DFT results

CH$_{3}$O* on Ru(10$\bar{1}$5) with C5H5 preadsorbed at 1.8 nm⁻² (lateral cell area: 1.69 nm²) was studied in rev-vdW-DF2 (remark: this method missed its lab check on clean surfaces; the clean surface's cell may differ in width), where its E$_{ads}$ − E$_{ads}$(clean surface), positive if weaker equals 0.11 eV.